transition-state theory on optB88-vdW//r²SCAN+rVV10 run on amorphous Si3N4 with 4.3 NH2 and 4.3 NH per nm², HfCl4 adsorbed on a full inhibitor layer of methanesulfonic acid (bound by MeSO3H + NH2* → CH3SO3* + NH3; 3.4 per nm²), less one molecule per cell,, 1.16 nm² cell (remark: not checked against measurements; a better pose may have been missed; one patch of a glass that a learned potential made; the slab has a lower form; with estimated vibrations) finished: Arrhenius activation energy of molecular desorption at 250 °C = 1.28 eV, decadic logarithm of the molecular desorption rate constant in s⁻¹ at 150 °C = 2.9, decadic logarithm of the molecular desorption rate constant in s⁻¹ at 250 °C = 5.8, decadic logarithm of the molecular desorption rate constant in s⁻¹ at 350 °C = 7.8
RPBE run on Al₂Cu [I4/mcm], Cᵢ defect (remark: not checked against measurements) finished: relative formation energy of C (most stable site = 0) under extreme Cu-rich conditions, at which a native defect forms at no energy cost = 0.00 eV, relative formation energy of C (most stable site = 0) under extreme Al-rich conditions, at which a native defect forms at no energy cost = 0.00 eV, formation energy relative to the most stable C site, at the midpoint of the chemical potential range = 0.00 eV
r²SCAN with semicore states run on a-InGaZnO₄ (cooling rate 270 K/ps), O atom (bonded to 2 Ga and 1 Zn at 1.82 to 1.99 Å), no defects, quench #4 (remark: such values missed their lab check; a learned potential made the glass) finished: ¹⁷O NMR quadrupolar coupling parameter C_Q = 5.50 MHz
PW6B95-D3(BJ)//ωB97X-D3(BJ) run on gas-phase reaction HfCpCl3 + Si(NH2)3 → HfCpCl2 + SiCl(NH2)3, second reactant: a molecular model of a K centre, which is a threefold Si with an unpaired electron; surface modeled: silicon nitride (remark: not checked against measurements; the saddle lies below the separated products; another of the model's groups binds in the highest saddle, which may lie too low; a far lower saddle may exist; strong spin-orbit coupling is left out) finished: enthalpic barrier at 298 K from infinitely separated reactants along the doublet reaction path = -19.0 kJ mol⁻¹
scalar-relativistic r²SCAN run on an isolated pair of neutral Y and Ag atoms, lowest electronic state found, the interaction energy over the bare nuclei's repulsion (remark: not checked against measurements) finished: screening function χ at an internuclear separation of 0.7 Å = 0.0242, screening function χ at an internuclear separation of 0.8 Å = 0.0165, screening function χ at an internuclear separation of 0.9 Å = 0.0112, screening function χ at an internuclear separation of 1 Å = 0.00760, screening function χ at an internuclear separation of 1.1 Å = 0.00527, screening function χ at an internuclear separation of 1.2 Å = 0.00369
HSE06+rVV10 on r²SCAN+rVV10 geometries run on one Pd atom on free-standing pristine monolayer 1H-WSe₂, at 4% biaxial tension (remark: the same calculation in r2SCAN+rVV10 missed its lab check) finished: E_ads at the most favorable site, referenced to the isolated atom, positive for binding = 2.15 eV, E_TS − E_free atom for penetration through the sheet = 0.13 eV
r²SCAN + Landauer transport run on H interstitial at the Σ5 (210)[001] symmetric tilt GB of L12 Al₃Sc, solute concentration per unit boundary area: 2.68 nm⁻² (remark: this method missed its lab check on pure metals' clean boundaries; may not be converged) finished: solute-induced increase in specific grain boundary resistance = 0.23 fΩ m², RA = 1.77 fΩ m², average electron reflection coefficient = 50.4 %, Landauer conductance per unit cross-sectional area = 0.2855 ×10¹⁵ S/m²
r²SCAN run on wurtzite GaN [P63mc], P on N's site next to interstitial Ga, charge +3, atom: Ga with 3 N at 1.96 to 1.98 Å, 1 P at 2.42 Å and 6 Ga at 2.43 to 2.62 Å, part of the defect finished: Ga Bader charge q (ground state) = 1.44 e, Ga Bader charge variation ΔQ with respect to the perfect lattice = -0.17 e
a collision-limit estimate on ωB97M(2)//PBE0-D3(BJ) run on gas-phase reaction MoF5(OMe) → MoF5 + OMe (remark: not checked against measurements) finished: maximum possible log10 k∞ at 200 °C, k∞ in s⁻¹ = -10.7, maximum possible log10 k∞ at 300 °C, k∞ in s⁻¹ = -5.5, maximum possible log10 k∞ at 400 °C, k∞ in s⁻¹ = -1.8
HSE06-D3(BJ)//r²SCAN+rVV10 run on otherwise adsorbate-free Si(001)-(2×1), reaction GeH3* → GeH2* + H* (decomposition of an adsorbed fragment; the group's H moves to a surface Si atom that is bonded to its site, and its Ge atom bonds to a surface Si atom that is bonded to its site) at neighbouring atoms of two dimers in one row (Si-GeH3 and Si-H), slab model with a 2.36 nm² lateral cell (remark: r2SCAN+rVV10 missed its lab check on barriers; a state with two lone dangling bonds may have a lower, spin-polarized form; the path was followed in a higher electronic state) finished: energy barrier = 0.47 eV, reverse barrier = 0.78 eV
rev-vdW-DF2 run on PF3 adsorbed on Ru(0001) (remark: this method missed its lab check) finished: adsorption energy E_ads (negative = bound) = -1.81 eV, ΔE_f (vs. HF(g), PH₃(g), H₂(g)) = -3.21 eV
transition-state theory with Eckart tunneling on PBE0-D3(BJ)//ωB97X-D3(BJ) run on the gas-phase addition MoO2I2 + CH3OH → MoO(CH3O)(OH)I2 (remark: not checked against measurements; may be far slower at low pressure) finished: log10 k at 100 °C (high-pressure limit, k in cm³ molecule⁻¹ s⁻¹) = -22.9, log10 k at 200 °C (high-pressure limit, k in cm³ molecule⁻¹ s⁻¹) = -21.2, log10 k at 300 °C (high-pressure limit, k in cm³ molecule⁻¹ s⁻¹) = -20.1, log10 k at 400 °C (high-pressure limit, k in cm³ molecule⁻¹ s⁻¹) = -19.2
r²SCAN run on wurtzite AlN, Pd_{Al} defect, ground-state configuration in each charge state (remark: not checked against measurements) finished: relaxation volume at charge -1, Fermi level at the top of the valence band = 8.5 Å^3, charge-state -1 relaxation volume, Fermi level pinned to the conduction band edge = 1.7 Å^3, sensitivity of the defect formation energy to biaxial tensile strain in the (001) plane, charge state -1, electron chemical potential at the VBM = -290 meV/%, lowest slope of formation energy vs. tensile strain among defect orientations, uniaxial stress along [100], charge -1, Fermi level at the valence band maximum = -138 meV/%, max. dE_f/dε over orientations (uniaxial stress ∥ [100], tensile ε > 0, q = -1, E_F = E_VBM) = -86 meV/%
r²SCAN+rVV10 run on OH-covered a-SiO₂ with 4.1 OH sites per nm², reaction O-H* + SiH3Me → O-SiH2Me* + H2 (first ligand exchange), simulation box cross-sectional area: 1.45 nm2 (remark: one patch of a glass that a learned potential made) finished: length of the new silicon–oxygen bond in the reaction product = 1.67 Å, length of the new hydrogen–oxygen bond in the reaction product = 0.97 Å
PBEsol run on a 2-atom Mo cluster on Al(111), lowest form found, unreacted with the surface (remark: the same calculation in r2SCAN+rVV10 missed its lab check; rests on an intact structure that is metastable against reacting with the surface) finished: binding energy per atom relative to isolated adatoms (positive = bound) = 1.04 eV, adatom detachment energy (one atom, final state an isolated adatom) = 2.07 eV, per-atom energy with the bulk metal as zero = 2.43 eV, mean adsorption energy per atom relative to free atoms (positive = exothermic) = 4.69 eV
r²SCAN on r²SCAN+rVV10 geometries run on pristine surface of amorphous Al₂O₃, Ti atom (in Cl3Ti; bonded to 3 Cl, and to 2 O of the surface) of reacted TiCl4 (split into Cl3Ti (on Al and O) and Cl (on Al)), 0.90 nm⁻² coverage (remark: one small patch, and a learned potential made the glass; other products may be lower; less sure, as electrons probably drifted into a level that the hole pulls down) finished: final-state Bader charge of Ti, including the core-hole charge = 1.83 e, change in adsorbate Bader electron population from the ground state to the core-hole state (overestimates electron transfer) = 0.56
spin-polarized r²SCAN+rVV10 on geometries relaxed without spin run on shorted capacitor of monoclinic (P21/c) HfO2 (001) between Ti-ended TiN(111) electrodes, 8 cation planes thick, clamped to the polar phase's lattice, twofold axis a along the polar phase's long axis, rock-salt TiN strained to fit the film, abrupt single-domain model (remark: not checked against measurements) finished: total energy of the capacitor minus that of its polar-film counterpart = 5 meV per formula unit
r²SCAN+rVV10 run on borophosphosilicate glass with three B and two P to 14 Si (modelled as Si28B6P4O75), reaction P-O + H2O → P-OH + H-O of one molecule with one P-O bond, at one 1.56 Å bond picked as typical, with the attacked P bonded to 4 O, and the leaving O to 1 P and 1 Si at an angle of 151° to the bond, before the molecule comes (remark: the glass is a bond-switching model) finished: Bader charge on the attacked P atom = 3.76 e, Bader charge on the leaving O atom = -1.60 e
r²SCAN run on Au [Fm3̄m], Ni_Au at the ISF on the (111) plane finished: Q_Bader(Ni), site nearest the fault plane = 0.46 e, shortest interatomic distance from Ni at the site adjacent to the fault plane (closest site) = 2.855 Å, nickel Bader net charge away from the fault (bulk-like site) = 0.39 e, d_NN(Ni) far from the fault = 2.843 Å, relaxation volume Ω_rel in the bulk-like region distant from the fault = -6.4 Å^3
r²SCAN + T-matrix and Boltzmann transport run on zinc-blende GaAs [F-43m], H on As's site, charge -2, H relaxed off the site, like an interstitial beside a vacancy, no free-carrier scattering (remark: this method missed its lab check on dopants that give free carriers; the defect's scattering is probably a little low; may not be converged in the phonon mesh; rough, as an atom is too loosely held to be harmonic) finished: phonon thermal conductivity at 300 K and a defect density of 1 × 10¹⁷ cm⁻³ = 42.2 W/m-K, κ_L at 300 K with 1 × 10¹⁸ defects/cm³ = 39.4 W/m-K, κ_L at 300 K with 1 × 10¹⁹ defects/cm³ = 28.1 W/m-K, lattice thermal conductivity (LTC) with 1 × 10^20 defects/cm^3 at T = 300 K = 10.5 W/m-K
LAK on r²SCAN geometries run on amorphous multicomponent oxide with In, Ga and Zn cations in a mole ratio of 2:1:2, O atom (neighbours Ga at 1.85 Å (which has 4 O), Zn at 1.94 Å (4 O), In at 2.31 Å (7 O), In at 2.48 Å (6 O); 2.56 Å from the defect) at interstitial H (charge 0; as H on metal; nearest metals Zn at 1.7 Å, Zn at 2.8 Å, Ga at 2.9 Å, In at 3.2 Å and In at 3.3 Å) (remark: a learned potential made the glass; the structure isn't a minimum in HSE06; this form is never the stable one in HSE06) finished: contact hyperfine parameter for O-17 = -38.3 MHz, oxygen-17 principal hyperfine parameter A of smallest magnitude = -20.9 MHz, intermediate-magnitude ¹⁷O A-tensor principal component = -21.2 MHz, largest-magnitude principal value of the ¹⁷O hyperfine tensor = -72.8 MHz
r²SCAN run on amorphous In-Ga-Zn oxide (In:Ga:Zn = 1:4:1), Ga atom (bonded to 4 O; 3.53 Å from the defect) at an O vacancy holding one H (charge +1; as H on metal; the missing O was bonded to 1 In and 2 Ga; nearest metals Ga at 1.9 Å, In at 2.5 Å, Ga at 2.9 Å, Ga at 2.9 Å and Ga at 3.3 Å) (remark: not checked against measurements; a learned potential made the glass; without the cell's charged background, about 0.2 eV higher per unit of positive charge; with the core hole its sign may differ) finished: Ga 1s binding energy shift in the initial-state approximation, relative to the Ga mean in the pristine film = -0.12 eV, initial-state Ga 1s core-level binding energy shift relative to the same atom in the defect-free structure = 0.18 eV
r²SCAN+rVV10 run on polar orthorhombic (Pca21) ZrO2 with Sn on 18.8% of the cation sites, stress-free, one quasi-random Zr26Sn6O64 cell, uniform polarization reversal with the polar and spacer layers swapping roles (remark: not checked against measurements) finished: polarization switching barrier = 35.3 meV per formula unit, ΔE between final and initial polarization states, E_final − E_initial, with dopants kept on their original sites = -4.8 meV per formula unit, switched charge density along c divided by two (P_s) = 43.0 μC cm⁻²
LDA run on (001)-stacked superlattice of perovskite-structured SrTiO₃ and SrSnO₃, 1 and 1 cation planes in turn, stress-free, space group P1, pseudocubic axes a ≤ b, single domain at 0 K and fixed strain (remark: the same calculation in r2SCAN+rVV10 missed its lab check; a very soft mode makes the permittivity uncertain normal to the layers; functionals disagree on how polar it is; the cell is polar, so this may be a frozen ferroelectric's response; its symmetry isn't settled; omits the quantum motion that keeps real SrTiO3 non-polar) finished: minimum eigenvalue of the total (electronic + ionic) dielectric tensor = 28.4, principal static dielectric constant ε_2 (ε_1 ≤ ε_2 ≤ ε_3) = 311, highest principal value of the static permittivity tensor = 950
ωB97X-D3(BJ) run on gaseous SiH3(OAc)⁺, doublet, in loosely held pieces, cation of: (acetato)silane finished: zero point energy (ZPE) = 1.964 eV
RPBE//rev-vdW-DF2 run on CH₂OH(ads) → HCHO(ads) + H(ads) on C54-TiSi₂(131) (Si/Ti termination, a < b < c) finished: forward barrier E_a,fwd, referenced to the adsorbed reactant = 0.54 eV
r²SCAN+rVV10 run on isolated Li atom on defective free-standing ML 1T-PtS₂ (one V_S, upper S sublayer), at the top of the penetration barrier finished: deformation energy of the sheet = 1.04 eV
scalar-relativistic r²SCAN run on single gas-phase pair of neutral Ar and Re atoms, lowest-energy state found, μ > 0 for Re(δ+) polarity finished: dipole moment at a separation of 2.2 Å = -3.19 D, dipole moment at a separation of 2.4 Å = -2.69 D, dipole moment at a separation of 2.6 Å = -2.17 D, dipole moment at a separation of 2.8 Å = -1.69 D, dipole moment at a separation of 3 Å = -1.27 D, dipole moment at a separation of 3.25 Å = -0.86 D
ωB97M-V//PBE0-D3(BJ) run on gas-phase reaction TaMe5 → TaMe4 + Me finished: bond dissociation enthalpy at 298 K = 233.1 kJ mol⁻¹, Δ_rG (298 K, 1 bar) = 178 kJ mol⁻¹, Δ_rG (500 K, 1 bar) = 142 kJ mol⁻¹, Δ_rG (700 K, 1 bar) = 105 kJ mol⁻¹
r²SCAN run on Mg at the coincidence interface of Cu(111) with Ru(0001), most stable site, one solute atom per 0.72 nm², matched at 13:12 surface cells, rotated by 16.1°, Ru strained by -2.7% and -2.7% (remark: an idealized interface, with no sites tried inside the Ru) finished: shortest Mg-Cu distance from the solute = 2.47 Å, shortest Mg-Ru distance from the solute = 2.61 Å, Bader charge of the Mg solute = 1.59 e, magnesium solute atomic volume from Voronoi analysis = 12.9 Å^3
one-shot HSE06 on r²SCAN+rVV10 orbitals and geometries run on (111)-cut slab of r-phase (R3) HfO₂ with 5 cationic layers and vacuum on both sides, indexed on a 5.1 × 5.1 × 5.1 Å cell, 1×2 cell, with 1 × (O²⁻ added on the positive face and O²⁻ taken off on the negative face) per 88 Å² cell, faces named by its polarization as cut (remark: not checked against measurements; the film left that phase as it relaxed, and what it became depends on the search; rough, as the bare film leaves this phase) finished: surface charge-pair formation energy E_f with respect to the clean film (per pair, negative when favoured) = -0.734 eV
HSE06 on r²SCAN geometries run on a-Ga₂O₃, O atom (neighbours Ga at 1.86 Å (which has 4 O), Ga at 1.93 Å (5 O), Ga at 2.02 Å (5 O); 2.68 Å from the defect) at an O vacancy holding one H (charge 0; as H on metal; the missing O was bonded to 3 Ga; nearest metals Ga at 1.4 Å, Ga at 1.8 Å, Ga at 2.6 Å, Ga at 3.4 Å and Ga at 3.5 Å) (remark: not checked against measurements; a learned potential made the glass; this form is never the stable one in HSE06) finished: contact hyperfine parameter for O-17 = -85.0 MHz, oxygen-17 principal hyperfine parameter A of smallest magnitude = -61.0 MHz, intermediate-magnitude ¹⁷O A-tensor principal component = -62.0 MHz, largest-magnitude principal value of the ¹⁷O hyperfine tensor = -131 MHz